Calculated properties

Calculations on CH₃CH₂CH₂CH₂ adsorbed on the Ir (211) facet with rev-vdW-DF2 yield a total net Bader charge summed over the adsorbate atoms of -0.12 e, a ΔΦ (after minus before adsorption) at one adsorbate per 1.09 nm² of -0.51 eV and an ω_max of the adsorbate (harmonic) of 3005 cm^-1. Calculations on interstitial N at the 30° Shockley partial in silicon [No. 227] (Burgers vector 1/6⟨112⟩, line along ⟨110⟩, glide plane (111), core structure: glide set, with its core atoms paired along the line, one defect per 15.4 Å of line) with DFT (r2SCAN) yield a N nearest-neighbour distance at the dislocation core (q = 0) of 1.74 Å, a Löwdin charge on N at the dislocation core in charge state 0 of -0.93 e, a m_Hirshfeld(N) at the dislocation core, q = 0 of 0.03 Bohr magnetons, a distance r from the core center, most stable site, charge state 0 of 0.8 Å and a percentage excess in Voronoi volume, in the pristine core, at its preferred site in charge state 0 of 1.3 %. With PBEsol ΔSCF on r²SCAN+rVV10 geometries, we obtain for a surface Zn atom (bonded to 3 O, and to O of the adsorbate; 1.4 Å below the adsorbate-free surface's top heavy atom; one of 2 alike) beside reacted acetylacetone (enol) (split into C5H7O2 (on Zn) and H (on O)) on hydroxylated wurtzite ZnO(0001) (5.6 bridging OH/nm²) (surface concentration Γ = 0.92 nm⁻²) (remark: the slab has an unscreened polarization field; the slab's own field lowers the top's lines by roughly 0.2 eV against the substrate's; other products may be lower) a binding energy offset of the zinc 2p3/2 photoemission peak from the substrate's own peak of 0.13 eV. Calculations on rutile-phase TiO₂ containing 2 Al in place of Ti and 1 vacant O site per 8 formula units (film orientation: (110), strain: 50% of that for lattice match to MoO₂, configuration: lowest-energy found, space group: Cm, axes: ideal rutile (a ≤ b)) with DFT-PBEsol (remark: not checked against measurements; the cell is polar, so this may be a frozen ferroelectric's response; undoped rutile TiO2 comes out much too soft; includes local shifts around the defects) yield a formal-charge ionic polarization of 10.7 μC cm⁻². Calculations on the gas-phase dissociative electron attachment e⁻ + GaMe3(NH3) → GaMe3⁻ + NH3 with ωB97M-V//ωB97X-D3(BJ) (remark: not checked against measurements) yield a thermodynamic threshold (T = 0 K) of 0.85 eV. Calculations on the aqueous equilibrium [PO(OH)3] ⇌ [PO2(OH)2]⁻ + H⁺ with LC-ωPBE-D3(BJ)/SMD//B3LYP-D4 with no outer waters and a literature proton hydration energy (remark: the same calculation in ωB97M-V/SMD missed its lab check; the method's mean absolute error on like measurements is 4.1 log units) yield a pKa value at 25 °C of 1.8. Calculations on Al₃Ru₂ [No. 139] (Ru-rich by 0.2 at.%) with r²SCAN + dilute-defect thermodynamics (remark: this method missed its lab check on diffusion in compounds; uses lower magnetic states in which it wasn't relaxed) yield a Q_eff ∥ c (300 °C, Al antisite-vacancy pair, formation + migration) of 9.84 eV. With rev-vdW-DF2, we obtain for the band of the O-H stretch of hydrogen-bonded OH bonded to two Al (one mode per cell) at the reacting site before the step O-H* + SiMe3Cl → O-SiMe3* + HCl on OH-terminated α-Al₂O₃(0001) with 15.3 bridging OH nm⁻² (cell area 1.4 nm²) a d_avg of the bonds involved in the stretching mode of 0.986 Å. With RPBE, we obtain for rhodium metal [No. 225] (shear plane (111), shear direction [112̄], remaining stresses zero) a true shear stress at a shear strain of 1.4% of 1.75 GPa, a true shear stress at a shear strain of 3.5% of 4.21 GPa, a true shear stress at a shear strain of 7% of 7.69 GPa, a true shear stress at a shear strain of 10.5% of 10.1 GPa, a true shear stress at a shear strain of 12.2% of 10.8 GPa and a true shear stress at a shear strain of 14% of 11.1 GPa. With r²SCAN+rVV10, we obtain for single zinc adatom on suspended monolayer PtSe₂ (1T polytype) without defects (remark: not checked against measurements; a trap on the path costs more to leave) a trans-sheet penetration energy barrier measured from the as-landed position of 1.45 eV. Calculations on the etch step (*O)2SiF2 + HCl(g) → (*O)SiClF2 + *OH (HCl breaking the Si-O back bond; once the site has reacted with 1 HF) on OH-terminated a-SiO₂, 4.1 OH/nm² (initial bond lengths at one Si site: Si–F 1.57 and 1.58 Å, Si–O 1.59 and 1.61 Å, cell area 1.45 nm²) with transition-state theory on ωB97M-V//r²SCAN+rVV10 with a CCSD(T) cluster correction (remark: r2SCAN+rVV10 missed its lab check on barriers; one patch of a glass that a learned potential made; one site of one small amorphous model; the surface is metastable, as it has a lower form) yield a log10 of the pseudo-first-order rate constant in s⁻¹ per free site, from the gas at 1 Torr and 25 °C of -18.2, a log10 of the pseudo-first-order rate constant in s⁻¹ per free site, from the gas at 1 Torr and 250 °C of -9.4, a log10 of the pseudo-first-order rate constant in s⁻¹ per free site, from the gas at 1 Torr and 600 °C of -4.6, a log10 of the rate constant (s⁻¹) from the adsorbed state at 25 °C of -14.4, a log10 of the rate constant (s⁻¹) from the adsorbed state at 250 °C of -3.2 and a log10 of the rate constant (s⁻¹) from the adsorbed state at 600 °C of 2.8. Calculations on B on Mg's site in MgO [Fm-3m] (charge -1, atom: B with 1 O at 1.36 Å, part of the defect) with DFT (r2SCAN) yield a QTAIM atomic charge of B in the ground state of 0.81 e. Calculations on a pair made of a N interstitial and an As atom occupying a Si lattice site (Nᵢ–As_Si) in 4H-silicon carbide [No. 186] (4H polytype, charge +1, spin 1/2, on the quasi-cubic site of Si, about C1 symmetry, nucleus: Si with 1 N at 1.72 Å and 3 C at 1.84 to 1.91 Å, 2.52 Å from the atom with the most spin, mean of 2 alike) with DD-PBE0 on HSE06 geometries yield a local spin population from Voronoi analysis of 0.025 electrons. With LAK on r²SCAN geometries, we obtain for an O atom (bonded to 1 In and 2 Ga; 2.70 Å from the defect) at interstitial H (charge -1; as H on metal; nearest metals In at 1.7 Å, Ga at 2.5 Å, Ga at 2.6 Å, Zn at 3.2 Å and Ga at 3.3 Å) in amorphous multicomponent oxide with In, Ga and Zn cations in a mole ratio of 2:2:1 (remark: such values missed their lab check; a learned potential made the glass; usually not the lowest form at this charge; includes a lasting rearrangement of the glass) a ¹⁷O NMR quadrupolar coupling parameter C_Q of 5.25 MHz. Calculations on a Ga atom (bonded to 4 O; 3.89 Å from the defect) at an O vacancy holding two H (charge +2; as one H on metal and a hydroxyl; the missing O was bonded to 2 In and 1 Ga; nearest metals Ga at 1.7 Å, In at 2.0 Å, In at 2.4 Å, Ga at 3.3 Å and Zn at 3.8 Å) in low-density a-InGaZnO₄ (ρ = 4.75 g/cm³) with LAK on r²SCAN geometries (remark: such values missed their lab check; a learned potential made the glass) yield a gallium-71 quadrupolar coupling C_Q of 24.6 MHz. With rev-vdW-DF2, we obtain for the reaction Ti(CH3CH(CH3)O)4* → Ti(CH3CH(CH3)O)3(CH3C(CH3)O)* + H* on Al-terminated Al3Ti(110) (remark: this method puts whole depositions too far uphill) a reaction energy for separately adsorbed reactants and products of 0.53 eV.